We ran DFT-PBEsol on the (11-20) surface of Cd3Hg2S2Te3 [R3m] (4.4 Å film) and found that its E_vac − E_VBM is 5.38 eV.
When a 2D slab of CuAsO₂ is calculated with HISS, the E_vac − E_VBM is 5.58 eV.
When a 2D slab of InSb₂S₄F is calculated with DFT (LDA), the E_vac − E_VBM is 6.16 eV.
When a 2D slab of monoclinic Hf₃ZrTiSe₁₀ [Cm] (2-layer stack) is calculated with r2SCAN+D3(BJ), the E_vac − E_VBM is 5.77 eV.